Simulation summary

Formula & Space group & Functional & Remark & avg. Fermi velocity vF [10⁵ m/s] \\
\hline
AgLa2Sr & P4mm, tetragonal & HSE03 & doubtful & 2.549 \\
InSn & I41/amd & rVV10 & - & 11.70 \\